DFT results

Crystal & Case & Method & Remark & Initial-state ΔBE(In 1s) vs. the In mean in the defect-free film [eV] & Change in the atom's initial-state In 1s binding energy on introducing the defect [eV] \\
\hline
InGaZnO4 (amorphous, quench rate = 3 K/ps) & In atom (bonded to 5 O; 3.86 Å from the defect) at an O vacancy holding two H (charge 0; as two H on metals; the missing O was bonded to 3 Ga; nearest metals Ga at 1.6 Å, Ga at 2.1 Å, Ga at 2.8 Å, Ga at 2.9 Å and Zn at 3.3 Å) & r2SCAN meta-GGA & not checked against measurements; a learned potential made the glass; includes a lasting rearrangement of the glass; with the core hole its sign may differ & -0.22 & -0.23 \\